Calculated properties

[RPBE//r²SCAN+rVV10] hydroxylated (101) face of α-cristobalite (SiO2) bearing 4.9 Q³ silanols per nm², etch step (*O)3Si(SH) + HF(g) → (*O)3SiF + H2S(g) (HF replacing SH), in-plane cell area of 1.63 nm² (remark: r2SCAN+rVV10 missed its lab check on barriers): Ea (from the adsorbed state) = 1.53 eV, transition-state energy relative to the separated reactants = 1.19 eV, ΔE‡_rev (adsorbed products → TS) = 2.05 eV
[r²SCAN+rVV10] silicon (100)-(2×1) with a single hydrogen on each dimer atom, etch step (*Ge)2(*SiH)SiH + H2O2(g) → (*Ge)2SiH(OH) + *SiH(OH) (H2O2 breaking the Si-Si dimer bond; Ge in place of two of the site's Si neighbours), cell area 1.18 nm² (remark: this method missed its lab check on barriers; a higher saddle may lie on the way; a lower path may exist; its electronic state is in doubt; other bonds change too; the etchant has already bound at the start; the saddle may be that of another motion): Ea from an intermediate = 1.94 eV, transition-state energy relative to the separated reactants = 0.57 eV